Calculated properties

Task: estimate the r2SCAN ΔSCF on r2SCAN+rVV10 geometries result for a surface Zn atom (bonded to 5 O; 1.1 Å below the adsorbate-free surface's top heavy atom; one of 2 alike) beside intact adsorbed MeOH on hydroxylated wz-ZnO(0001) (5.6 μ-OH nm⁻²) (coverage 0.92 per nm²) (remark: the slab has an unscreened polarization field; the slab's own field lowers the top's lines by roughly 0.2 eV against the substrate's; a bond of the surface opens).
Answer: Zn 2p3/2 binding energy shift relative to the substrate peak 0.24 eV and initial-state contribution to the Zn 2p3/2 core-level shift relative to the substrate peak -0.21 eV

Task: estimate the r2SCAN ΔSCF on r2SCAN+rVV10 geometries result for a surface Zn atom (bonded to 3 O, and to Cl of the adsorbate; 0.8 Å below the adsorbate-free surface's top heavy atom; one of 2 alike) beside reacted Cl2 (split into Cl (on Zn) and Cl (on O and Zn)) on bare amorphous InGaZnO4 (coverage 0.86 per nm²) (remark: its lab check passed, but had no case like this; one small patch, and a learned potential made the glass; other products may be lower).
Answer: Zn 2p3/2 binding energy shift relative to the substrate peak 0.84 eV, initial-state contribution to the Zn 2p3/2 core-level shift relative to the substrate peak 0.64 eV and Zn 2p3/2 core-level shift from the substrate line (final-state part only) 0.20 eV